Formula	Space group	Case	Functional	Remark	Result
ScCuBa2O4	P4/mmm	neutral copper-site vacancy, 32-atom supercell	PBEsol	-	net spin moment of the cell 0.998 μB; largest spin moment on one atom 0.189 μB
BiPtSb	R3	-	SevenNet-l3i5 (machine-learned potential)	-	bulk modulus 90 GPa
Al2InSb3	P3m1	neutral antimony-site vacancy (site 4 of 6), 36-atom supercell, referenced to the pure elements	PBEsol	doubtful	formation energy 1.88 eV
SnHf5C6	P-62m	-	SCAN	-	theoretical band gap 0.00 eV
Fe2CoO3	I4/mmm	(001) surface, 12.6 Å film	PBE	-	net magnetic moment 1.83 μB per atom
Al4CuPt	R-3m	germanium at the aluminum position (4-fold site), 1 out of 16	r²SCAN+D3(BJ)	-	density of states within about 0.4 eV of the Fermi level 0.317 states/eV per atom
Li4Mg2AuGa	R3m	(11-20) surface, 9.2 Å film	RPBE+D3	-	work function 3.54 eV
GeBiTe2	R-3m	(11-20) facet, 4.1 Å slab	PET-OMAD-S (machine-learned potential)	-	surface energy 0.31 J/m²
NbTaLa2O8	C2	-	HSE06	-	theoretical band gap 5.34 eV
GaIn2P3	I-4m2	(100) facet, 4.0 Å slab	PBEsol	-	ionization potential 5.34 eV
Mo2SeTe3	P3m1	neutral selenium-site vacancy, 24-atom supercell	rev-vdW-DF2	-	mean outward shift of the defect site's first shell of neighbours -0.026 Å; largest shift of a host atom 0.035 Å
Nb2SC MAX phase	-	(11-20) facet, 8.2 Å slab	PBE+rVV10L	-	density of states within about 0.2 eV of the Fermi level 0.541 states/eV per atom